Computed values

Task: estimate the PET-MAD-S 1.6 (machine-learned potential) result for the Hf2CSe MAX phase(11-20) surface (5.1 Å thick layer).
Answer: surface energy 2.18 J/m2

Q: What does r2SCAN meta-GGA give for the V5Ti(110) surface (C2/m) (10.9 Å thick layer)?
A: The surface energy is 2.58 J/m2.